Simulation summary

PBEsol on HSE06 geometries run on monoclinic HfO2 (P2_1/c, no. 14), Li-Y pair (Li_i–Y_Hf), defect charge -1, electron spin 1/2, point symmetry ~C1 (remark: this charge is never the stable one) finished: net spin on all the Hf atoms = 0.62 electrons, net spin on all the Li atoms = 0.01 electrons, net spin on all the O atoms = 0.37 electrons, net spin on all the Y atoms = 0.00 electrons
hybrid DFT (HSE06) run on hafnium zirconium oxide (HfZrO4) (Pc, no. 7), O-Si pair (O_i–Si_Hf), spin-1/2 center of approximate C1 symmetry in the +1 charge state, polar o-phase, Hf and Zr ordered on alternate (001) planes (remark: this charge is never the stable one) finished: net spin on all the Hf atoms = 0.01 electrons, net spin on all the O atoms = 1.00 electrons, net spin on all the Si atoms = -0.01 electrons, net spin on all the Zr atoms = 0.00 electrons